DFT results

When F2 adsorbate on the clean (111) surface of copper (coverage 1.14 per nm², reacted: split into 2 × F (on Cu), 1 F-F bond opened) is calculated with r2SCAN+rVV10, the shortest bond from adsorbate F to surface Cu is 2.00 Å.